K3TaTe4 (Pmn21), species: Te
functional: r2SCAN+rVV10
reaction energy for loss of solid Te: 0.85 eV per Te atom
mass of tellurium liberated in step 1 relative to initial sample mass: 39.4 %